DFT results

* InN3Sc2 (Cmcm, no. 63), (001) surface plane, 6.8 Å thick layer: HSEsol valence band maximum below the vacuum level 4.73 eV
* CdInSbSe (R3m, no. 160), (11-20) surface plane, 9.0 Å thick layer: HSEsol theoretical minimum direct band gap 1.673 eV
* TaVMoC2 (R3m), (11-20) surface, 6.0 Å film: r²SCAN electron work function 3.88 eV
* BiCaCu (P4/nmm, no. 129), (100) surface plane, 11.3 Å thick layer: SevenNet-l3i5 (machine-learned potential) E_surf 0.48 J/m²
* Sb5Sc8Sn (I-4, no. 82), Bi substituting for Sb (site 1 of 2), substitution level 1/10: PET-OMAD-S (machine-learned potential) substitution energy 0.61 eV
* YRu2 (P63/mmc), (10-10) surface, 9.0 Å film: MS1 density of states within about 0.2 eV of the Fermi energy 1.231 states/eV per atom
* CuMnRbSTe (C2221, no. 20): LDA (remark: not the ground state; doubtful: it includes the strain energy of another functional's geometry) energy relative to the composition-weighted average of RbCuMnTe2 and RbCuMnS2 in their I-4m2 forms 24.05 meV per atom
* CaCuO2 (Cmmm, no. 65): HSE06 density of states within about 0.4 eV of the Fermi energy 0.161 states/eV per atom